First-principles data

Q: What does r2SCAN give for a slab model of the (001) surface of Au₅Pd₄ (roughly 12 Å in thickness, a {100} face of the cubic parent, outermost gold substituted with zinc)?
A: The electronic DOS in a window of about ±0.2 eV centered on the Fermi energy is 0.447 states/eV per atom.

Q: What does PBEsol give for NdCoGe2 (Cmcm) (remark: doubtful: the average over energy may be far from the value at the Fermi level itself, and can even change the other way)?
A: The electronic DOS in a window of about ±0.2 eV centered on the Fermi energy is 1.727 states/eV per atom.